{"compound": "tantalum trialuminide", "system": "(100) film, thickness t ≈ 8 Å", "method": "DFT-PBEsol", "D(E) averaged from about 0.2 eV below to about 0.2 eV above EF [states/eV per atom]": 0.515}
{"compound": "Cl6 Cs2 Ga1 K1", "space_group": "F-43m", "method": "PET-OMat-S (machine-learned potential)", "volume [Å³ per atom]": 36}
{"compound": "S2 Se3 Ta2", "space_group": "C2/m", "method": "SCAN", "remark": "doubtful: it includes the strain energy of another functional's geometry", "E_f [eV/atom]": -0.7}
{"compound": "lithium scandate", "space_group": "P41212", "system": "(001) surface plane, 6.6-Å-thick slab", "method": "hybrid DFT (HSE06)", "computed E_gap [eV]": 4.5}
{"compound": "potassium phosphide", "space_group": "P63/mmc", "system": "(0001) surface plane, 10.1-Å-thick slab", "method": "hybrid DFT (HSE06)", "electron affinity χ [eV]": 1.7}
{"compound": "Sc3GaN4", "space_group": "P4/mmm", "system": "neutral Ga vacancy, 32-atom cell", "method": "DFT (r2SCAN)", "avg. 1NN radial relaxation around the defect (+ outward, − inward) [Å]": 0.182, "greatest distance moved by any host atom [Å]": 0.206}
{"compound": "palladium ditelluride", "space_group": "Pa-3", "system": "(001) surface plane, 10.0-Å-thick slab", "method": "DFT-PBE", "mean nearest-neighbour (NN) spacing [Å]": 2.726, "distance between the top and bottom atomic planes of the slab [Å]": 8.535, "shortest nearest-neighbor distance [Å]": 2.709}
{"compound": "WVO4", "space_group": "Cmmm", "system": "(010) surface, 13.5 Å film", "method": "DFT-PBE", "remark": "doubtful: it includes the strain energy of another functional's geometry", "surface energy σ [J m⁻²]": 0.7}